Simulation summary

Formula  Symmetry  Case  Theory  Remark  Result
isolated neutral N–Pd diatomic system  -  lowest electronic state found  scalar-relativistic r2SCAN  -  E(next) − E(lowest) for the electron configurations found at R = 1.6 Å 0.84 eV
amorphous Si3N4 film surface with NH2 and NH site densities of 4.3 and 4.3 nm⁻², respectively  -  diethyl disulfide adsorbed, 1.16 nm² cell  transition-state theory on HSE06-D3(BJ)//r2SCAN+rVV10  not checked against measurements; one patch of a glass that a learned potential made; the slab has a lower form  kB T² d ln k_des/dT for molecular desorption at 250 °C 0.78 eV; log10 of the rate constant for non-dissociative desorption in s⁻¹ at 150 °C 7.7; log10 of the rate constant for non-dissociative desorption in s⁻¹ at 250 °C 9.5; log10 of the rate constant for non-dissociative desorption in s⁻¹ at 350 °C 10.7; log10 of the rate constant for non-dissociative desorption in s⁻¹ at 450 °C 11.5
breaking of the Si-N bond in a cluster model of SiCN, Si(NH2)3-NHSi(CH3)3, on reaction with F⁻ in the aqueous phase  -  3 further explicit waters, etchant at 1 mol/L, associative path  r2SCAN-D4/SMD//B3LYP-D4  this method missed its lab check  ΔG(separated reactants → product complex) at 25 °C 2.1 kJ mol⁻¹
strontium titanium oxide (SrTiO3)  Pm-3m  cubic perovskite structure, in shear on (110) along [001], other stresses relaxed  HSE06 on r2SCAN geometries  in r2SCAN the structure is unstable, or nearly so, even before it's strained; on a coarse k-mesh that may miss the band edges  band gap at the r2SCAN maximum stress 1.05 eV
a-In-Zn-O (cation ratio In:Zn = 5:1)  -  O atom (bonded to 2 In and 1 Zn; 2.72 Å from the defect) at interstitial H (charge -1; as H on metal; nearest metals Zn at 1.6 Å, In at 1.9 Å, In at 2.9 Å, Zn at 3.1 Å and In at 3.5 Å)  r2SCAN  such values missed their lab check; a learned potential made the glass; usually not the lowest form at this charge  C_Q(¹⁷O) 5.23 MHz; EFG asymmetry parameter η 0.85
one V atom on free-standing pristine monolayer 1H-MoTe2  -  where it lands, in a periodic sheet of 63 atoms  HSE06+rVV10 on r2SCAN+rVV10 geometries  -  ε_HOMO relative to E_vac on the atom's side -4.15 eV; bottom empty electronic level, measured from the vacuum level on the side where the atom sits -3.51 eV
SiHF3 adsorbed on Mo(321)  -  -  rev-vdW-DF2  some starts fell apart, so it may be short-lived  longest intra-adsorbate F-Si bond length 1.61 angstrom; d_Si–H of the adsorbed species 1.46 angstrom
dissociation of adsorbed CH3N(CH3)CH2CHN(CH3)CH3 into adsorbed CH3N(CH3)CH2CN(CH3)CH3 and H on the Al/Ni-terminated NiAl(110) surface  -  -  rev-vdW-DF2  this method missed its lab check  ETS − EIS, with the adsorbed reactant as initial state 0.91 eV
α-pentatantalum trisilicide  I4/mcm  r2SCAN structure  LAK + Boltzmann transport with a constant relaxation time  the same calculation in r2SCAN missed its lab check on Hall coefficients for a constant mean free path  ordinary RH (B ∥ a, B → 0, 295 K) -4.30 ×10⁻¹⁰ m³/C; RH (ordinary, B → 0, B ∥ c, T = 295 K, negative if electron-like) -7.10 ×10⁻¹⁰ m³/C; direction-averaged ordinary low-field Hall coefficient RH at 295 K (negative for electrons) -5.23 ×10⁻¹⁰ m³/C
single K atom on freestanding 1H-phase WS2 monolayer with both S atoms removed from each of two neighbouring columns  -  where it lands, in a periodic sheet of 77 atoms  HSE06+rVV10 on r2SCAN+rVV10 geometries  -  ε_HOMO relative to E_vac on the atom's side -4.88 eV; bottom empty electronic level, measured from the vacuum level on the side where the atom sits -3.95 eV
non-crystalline Al2O3 carrying 7.2 fluorine atoms per nm² of surface  -  C atom (bonded to 3 H and N; one of 2 alike) of intact adsorbed HNMe2, coverage 0.90 per nm²  HSE06 ΔSCF on r2SCAN+rVV10 geometries  its lab check passed, but had no case like this; one small patch, and a learned potential made the glass; the surface is metastable, as it has a lower form  C 1s XPS binding energy referred to the vacuum level of the surface before adsorption and calibrated to a single measured peak 292.50 eV
TiSi  Pnma  interstitial O, under 1 bar of O2, if no compound forms  r2SCAN+rVV10 on rescaled r2SCAN geometries  not checked against measurements; beyond the dilute limit, so only a formal value  log10 of the oxygen solubility (atoms per host atom) at 100 °C 13.8; log10 of the oxygen solubility (atoms per host atom) at 400 °C 5.6; log10 of the oxygen solubility (atoms per host atom) at 800 °C 1.8